Simulation summary

r²SCAN+rVV10 predicts that MgSe2O6F2 in P-3 has a Bader volume averaged over Mg sites of 4.6 Å3, a Bader volume averaged over Se sites of 8.3 Å3, a Bader volume averaged over O sites of 16.2 Å3 and a Bader volume averaged over F sites of 15.7 Å3.
r²SCAN+rVV10 predicts that CsBaPS4 in No. 62 has a Bader volume averaged over Cs sites of 36.7 Å3, a Bader volume averaged over Ba sites of 26.5 Å3, a Bader volume averaged over P sites of 9.8 Å3 and a Bader volume averaged over S sites of 31.4 Å3.
r2SCAN gives La4Pd5Pt2 in No. 10 a Bader volume averaged over La sites of 20.9 Å3, a Bader volume averaged over Pd sites of 23.0 Å3 and a Bader volume averaged over Pt sites of 24.7 Å3.
r2SCAN predicts that La3BiO6 in No. 148 has a Bader volume averaged over La sites of 20.2 Å3, a Bader volume averaged over Bi sites of 18.7 Å3 and a Bader volume averaged over O sites of 17.0 Å3.